Computed values

* Ta<sub>2</sub>TiGe<sub>6</sub> (C222), uniaxial strain ∥ [001]: +2.4%: BEEF-vdW atomic volume 16.5 A^3/atom
* Ta<sub>2</sub>HfC (Cmmm), Cmmm ordered phase, 67% dissimilar pairs: SevenNet-l3i5 (machine-learned potential) atomic volume 16.4 A^3/atom